{"formula": "perovskite SrTiO3 with 1 Bi for Sr and 1 Sc for Ti in 8 formula units", "case": "one quasi-random cell, stress-free, space group R3, pseudocubic axes a ≤ b ≤ c", "xc": "LDA", "remark": "not checked against measurements; the cell is polar, so this may be a frozen ferroelectric's response; omits the quantum motion that keeps real SrTiO3 non-polar; includes local shifts around the defects", "ionic polarization from formal charges [μC/cm²]": 23.4}